Calculated properties

We ran PBEsol on rescaled r2SCAN geometries on the substitutional-interstitial Al-H pair (Al on the Mo site) in Mo in Im-3m, cubic (108-atom host supercell) (remark: not checked against measurements; only an order of magnitude, with no vibrational entropy) and found that its log10 of the equilibrium association constant K = [XY]/([X][Y]) in dilute solution at 100 °C (pair and free-solute concentrations per host atom) is 2.2 and its log10 of the equilibrium association constant K = [XY]/([X][Y]) in dilute solution at 400 °C (pair and free-solute concentrations per host atom) is 1.7.